Computed values

RuO4 adsorbed on a full inhibitor layer of butyltrihydroxysilane (bound by Si(nBu)(OH)3 → SiC4H11O3* + H*; 2.8 per nm²) on methylated amorphous SiO2 (a model of SiOCH), with 2.8 Si-CH3 and 1.4 OH per nm² (1.45 nm² cell) was studied in r2SCAN+rVV10 (remark: one patch of a glass that a learned potential made; the slab may have a lower form), where its minimum Ru(molecule)–O(inhibitor) distance equals 3.05 angstrom, its z(Ru, precursor) − z(top heavy atom, undisturbed layer) equals -0.6 angstrom and its net QTAIM (Bader) charge of the adsorbed species equals -0.04 e.